Q: What does r²SCAN+rVV10 give for ScGaN₂ (Pmmn) (remark: doubtful: it includes the strain energy of another functional's geometry)?
A: The E_f is -1.26 eV per atom.

Q: What does HSEsol give for ZnAl₂SnO₆ (P-3m1)?
A: The computed min. direct gap is 0.571 eV.

Task: estimate the GGA-PBEsol result for BaRh₂As (R-3m) (remark: without LO-TO splitting).
Answer: highest phonon wavenumber at q = 0 (without LO–TO splitting) 226 cm-1

Task: estimate the r²SCAN result for Lu₂Sc₃AgSe₈ (R3m).
Answer: m_h* (harmonic average over directions) 0.728 m_0

Task: estimate the GGA-PBEsol result for CrNiSe₂ (P-31m) (remark: not the ground state).
Answer: bulk modulus K 98 GPa

Task: estimate the HSE result for Ta (tantalum) (Im-3m) (uniaxial [111] strain of +2.4%).
Answer: electronic density of states near the Fermi level (within about 0.2 eV) 1.104 states/eV per atom, ⟨v_F⟩ 6.852 10⁵ m/s, ΔE vs. the undeformed cell 6.377 meV atom⁻¹ and axial stress under uniaxial loading (tensile positive) 5.177 GPa

Q: What does r²SCAN give for MgZn₇S₄O₄ (Cm) (remark: doubtful)?
A: The m_h* (harmonic average over directions) is 0.570 m_0.

Task: estimate the HSE result for AgCd₂AlTe₄ (I-42m) (+3% equibiaxial strain in (001)) (remark: without LO-TO splitting).
Answer: highest phonon wavenumber at q = 0 (without LO–TO splitting) 301 cm-1

Q: What does LDA give for MgCd₃S₄ (C2/m)?
A: The computed band-gap energy is 0.28 eV.

Q: What does HSE give for NaLiZnSeS (Cm)?
A: The electron effective mass m* is 0.20 m_0.

Q: What does PBEsol+SOC give for NbVMo₂ (Fm-3m)?
A: The computed band-gap energy is 0.00 eV.

Task: estimate the GAM result for V₂Mo₃ (R-3m).
Answer: electronic density of states near the Fermi level (within about 0.2 eV) 0.611 states/eV per atom